Calculated properties

delafossite LaCuO2 (11-20), 3.9 Å thick
functional: LDA
conduction band minimum below the vacuum level: 2.04 eV

Ga1 In2 P2 Sb1 (11-20) (space group P3m1, no. 156), 4.3 Å thick
functional: WC
conduction band minimum below the vacuum level: 3.75 eV

Cd3 S3 Se2 Zn2 (11-20) (space group R3m, no. 160), 4.0 Å thick
functional: r2SCAN+D3(BJ)
conduction band minimum below the vacuum level: 3.56 eV

Mn1 Pt1 S2 Se2, atomically thin sheet
functional: PBE
conduction band minimum below the vacuum level: 5.21 eV

alpha-TeI (space group P-1, no. 2), atomically thin sheet, 2-layer
functional: LDA
conduction band minimum below the vacuum level: 4.80 eV

ordered Hg0.5Zn0.5S (11-20) (space group P3m1, no. 156), 5.9 Å thick
functional: AM05
conduction band minimum below the vacuum level: 3.76 eV

ordered MoS1.5Te0.5, atomically thin sheet
functional: HSE06
conduction band minimum below the vacuum level: 3.88 eV

Al1 As1 Ga1 N1 (11-20) (space group R3m, no. 160), 7.0 Å thick
functional: PBEsol
conduction band minimum below the vacuum level: 4.07 eV

Ge3 S1 Se1 Te1 (11-20) (space group P3m1, no. 156), 4.0 Å thick
functional: PBE
conduction band minimum below the vacuum level: 3.83 eV

Pt2Se3Te, sheet
functional: r2SCAN
remark: doubtful
conduction band minimum below the vacuum level: 5.14 eV

Ge1 Si5 (100) (space group Imm2, no. 44), 3.9 Å slab, dangling bonds saturated with H
functional: PBE
conduction band minimum below the vacuum level: 2.96 eV

gallium aluminum phosphide Ga2AlP3 (space group Imm2, no. 44), (010) surface plane, 17.5 Å thick
functional: LDA
conduction band minimum below the vacuum level: 4.59 eV